First-principles data

Task: estimate the ωB97X-D3(BJ) result for the gas-phase conversion of IrH(PF3)4 to IrCl(PF3)4 via protonolysis by HCl with release of H2.
Answer: ΔS‡ (298 K, 1 bar, singlet path, vs. separated reactants) -120.4 J/(mol K) and ΔZPE‡ (singlet, relative to separated reactants) -2.5 kJ mol⁻¹

Task: estimate the ωB97X-D3(BJ) result for the gas-phase oxidative addition Mo(EtCp)2 + CH3OH → MoH(CH3O)(EtCp)2.
Answer: ΔS‡ (298 K, 1 bar, singlet path, vs. separated reactants) -194.0 J/(mol K) and ΔZPE‡ (singlet, relative to separated reactants) -1.4 kJ mol⁻¹

Task: estimate the ωB97X-D3(BJ) result for the gas-phase abstraction Cu(P(CH3)3)(acac) + CH3 → Cu(CH3C(O)CHC(CH2)O)(P(CH3)3) + CH4 (acac: acetylacetonate).
Answer: entropy of activation at 298 K with respect to the free reactants (doublet channel, 1 bar standard state) -130.8 J/(mol K) and ΔE$_{ZPE}$ (doublet TS minus separated reactants) -2.7 kJ mol⁻¹

Q: What does ωB97X-D3(BJ) give for the gas-phase reaction Ti(CH$_3$CH(CH$_3$)O)4 + CH$_3$OH → Ti(CH$_3$CH(CH$_3$)O)3(CH$_3$O) + CH$_3$CH(CH$_3$)OH?
A: The ΔS‡ (298 K, 1 bar, singlet path, vs. separated reactants) is -184.8 J/(mol K) and the ΔZPE‡ (singlet, relative to separated reactants) is -3.7 kJ mol⁻¹.

Task: estimate the ωB97X-D3(BJ) result for the addition reaction WOF$_4$ + BCl$_3$ → W(BCl$_2$O)ClF$_4$ in the gas phase.
Answer: ΔS‡ (298 K, 1 bar, singlet path, vs. separated reactants) -161.4 J/(mol K) and ΔZPE‡ (singlet, relative to separated reactants) 1.0 kJ mol⁻¹

Q: What does PBE0-D3(BJ) give for the gas-phase reaction Cu(Me-amd) → CuH + CH3NC(CH3)NCH2 (Me-amd: N,N'-dimethylacetamidinate) (remark: the same calculation in ωB97M-V missed its lab check on main-group barriers; the saddle lies below the separated products)?
A: The entropy change on activation at 298 K and 1 bar, one step is -16 J/(mol K).

Q: What does ωB97X-D3(BJ) give for the gas-phase oxidative addition Rh(EtCp)(CO) + H2O → RhH(EtCp)(OH)(CO)?
A: The ΔS‡ (298 K, 1 bar, singlet path, vs. separated reactants) is -158.5 J/(mol K) and the ΔZPE‡ (singlet, relative to separated reactants) is 1.3 kJ mol⁻¹.